Computed values

[r²SCAN] ScTlS2 (space group P63/mmc), (11-20) surface, 9.3 Å film: CBM depth below vacuum = 2.8 eV
[revPBE+D3(BJ)] AlB2N3, freestanding sheet: CBM depth below vacuum = 1.5 eV
[HSE06+D3(BJ)] InGaAl2P4(11-20) (space group R3m, no. 160), d_slab = 9.8 Å: CBM depth below vacuum = 4.3 eV
[rev-vdW-DF2] BN (space group Fmm2, no. 42), freestanding sheet, thickness of 3 layers: CBM depth below vacuum = 2.1 eV [expt.: BN (cubic, F-43m): electron affinity = -0.3 eV]
[LDA] Cd2Hg2ZnTe5(11-20) (space group R3m, no. 160), d_slab = 9.3 Å: CBM depth below vacuum = 4.3 eV
[LDA] SnSi3 (space group P3m1), (11-20) surface, 6.1 Å film, hydrogen-capped: CBM depth below vacuum = 3.3 eV
[GGA-PBE] Sc2F3Br3, freestanding sheet (remark: doubtful): CBM depth below vacuum = 3.2 eV
[GGA-PBEsol] MgNb2O6(100) (space group P-42_1m, no. 113), d_slab = 4.8 Å: CBM depth below vacuum = 4.1 eV
[r²SCAN] Ga3Al2P5 (space group R3m), (11-20) surface, 7.7 Å film: CBM depth below vacuum = 4.2 eV
[GGA-PBE] Al2GaAs3(11-20) (space group P3m1, no. 156), d_slab = 8.0 Å: CBM depth below vacuum = 4.2 eV
[GGA-PBEsol] PbCl2 (space group Fm-3m), (110) surface, 7.3 Å film: CBM depth below vacuum = 3.4 eV
[GGA-PBE] SnGeS2 (space group Cm), (010) surface, 7.9 Å film: CBM depth below vacuum = 3.7 eV